Computed values

Al3Ti2 (I4/mmm)
functional: EAM (force field)
remark: doubtful: it relaxed to a cell whose proportions differ from the given one's by over 8%
lowest zone-centre optic mode frequency (negative when imaginary): 140.0 cm⁻¹

CoCu2Al2 (I4mm)
functional: DFT-PBEsol
lowest zone-centre optic mode frequency (negative when imaginary): 140.6 cm⁻¹

Pt4GaSn (P4/mmm)
functional: DFT-PBEsol
lowest zone-centre optic mode frequency (negative when imaginary): 77.42 cm⁻¹

Ni2B (Pnma)
functional: DFT-PBEsol
lowest zone-centre optic mode frequency (negative when imaginary): 107.3 cm⁻¹

Cu5Au6Ni (Immm)
functional: EAM (force field)
lowest zone-centre optic mode frequency (negative when imaginary): 56.03 cm⁻¹

ZrTeSe4 (P2/m)
functional: rev-vdW-DF2
lowest zone-centre optic mode frequency (negative when imaginary): 36.38 cm⁻¹

In5NP3As (Cm)
functional: PET-OMAD-S+D3(BJ) (machine-learned potential)
lowest zone-centre optic mode frequency (negative when imaginary): 41.45 cm⁻¹

TiPdAl (P63/mmc)
functional: MACE-MPA-0 (machine-learned potential)
lowest zone-centre optic mode frequency (negative when imaginary): 53.73 cm⁻¹

PbCsAs (R3m)
functional: DFT-PBEsol
remark: doubtful: it relaxed to a cell whose proportions differ from the given one's by over 8%
lowest zone-centre optic mode frequency (negative when imaginary): 58.61 cm⁻¹

Ag2MnCr2S6 (C2/m)
functional: DFT-PBEsol
lowest zone-centre optic mode frequency (negative when imaginary): 20.09 cm⁻¹

wolframite-type TaGaO4
functional: SevenNet-0+D3(BJ) (machine-learned potential)
lowest zone-centre optic mode frequency (negative when imaginary): 106.6 cm⁻¹

MnMg13 (C2/m)
functional: PET-OMat-S (machine-learned potential)
remark: not the ground state
lowest zone-centre optic mode frequency (negative when imaginary): 80.60 cm⁻¹

Ir4Al (I4/m)
functional: DFT-PBEsol
lowest zone-centre optic mode frequency (negative when imaginary): 129.2 cm⁻¹

ordered In0.25Al0.75As0.75Sb0.25 (Cm)
functional: PET-MAD-S 1.6+D3(BJ) (machine-learned potential)
lowest zone-centre optic mode frequency (negative when imaginary): 46.36 cm⁻¹

AgRb5As2 (R-3m)
functional: PET-OMat-S (machine-learned potential)
lowest zone-centre optic mode frequency (negative when imaginary): 32.42 cm⁻¹

InSbSnS (R3m)
functional: DFT-PBEsol
lowest zone-centre optic mode frequency (negative when imaginary): 48.06 cm⁻¹

Ti5C4O (Immm)
functional: MACE-MPA-0 (machine-learned potential)
lowest zone-centre optic mode frequency (negative when imaginary): 177.2 cm⁻¹

Ag3PdSc4 (P4/mmm)
functional: DFT-PBEsol
lowest zone-centre optic mode frequency (negative when imaginary): 60.52 cm⁻¹

InPt4Sc3 (R-3m)
functional: PET-OMat-S (machine-learned potential)
lowest zone-centre optic mode frequency (negative when imaginary): 38.36 cm⁻¹

Ti2CoGe2 (P4/mbm)
functional: PET-OMat-S (machine-learned potential)
lowest zone-centre optic mode frequency (negative when imaginary): 64.97 cm⁻¹

HfNbCSn (P63mc)
functional: MACE-MPA-0 (machine-learned potential)
lowest zone-centre optic mode frequency (negative when imaginary): 58.78 cm⁻¹

ordered Mg0.4Cd0.6Se0.4Te0.6 (Imm2)
functional: PET-MAD-S 1.6+D3(BJ) (machine-learned potential)
lowest zone-centre optic mode frequency (negative when imaginary): 29.10 cm⁻¹

GaZnAg (P3m1)
functional: DFT-PBEsol
lowest zone-centre optic mode frequency (negative when imaginary): 68.97 cm⁻¹

TlRuTeO6 (P312)
functional: DFT-PBEsol
lowest zone-centre optic mode frequency (negative when imaginary): 83.83 cm⁻¹

Pt4CoFe5 (Pmmm)
functional: EAM (force field)
lowest zone-centre optic mode frequency (negative when imaginary): 28.93 cm⁻¹

Ni4La2P3 (I-4m2)
functional: DFT-PBEsol
lowest zone-centre optic mode frequency (negative when imaginary): 85.64 cm⁻¹

AgAu5Pd6 (P2/m)
functional: PET-MAD-S 1.6 (machine-learned potential)
lowest zone-centre optic mode frequency (negative when imaginary): 60.91 cm⁻¹

CrAsSe (P213)
functional: DFT-PBEsol
lowest zone-centre optic mode frequency (negative when imaginary): 95.23 cm⁻¹

VTa3Hf2C6 (C2/m)
functional: PET-OMat-S (machine-learned potential)
lowest zone-centre optic mode frequency (negative when imaginary): 73.87 cm⁻¹

InRuO4 (P2/c)
functional: MACE-MPA-0 (machine-learned potential)
remark: not the ground state
lowest zone-centre optic mode frequency (negative when imaginary): 101.0 cm⁻¹

ordered InP0.8Sb0.2 (Cm)
functional: DFT-PBEsol
lowest zone-centre optic mode frequency (negative when imaginary): 39.79 cm⁻¹

Sb6SSe3Te5 (Cm)
functional: SevenNet-0+D3(BJ) (machine-learned potential)
lowest zone-centre optic mode frequency (negative when imaginary): 31.62 cm⁻¹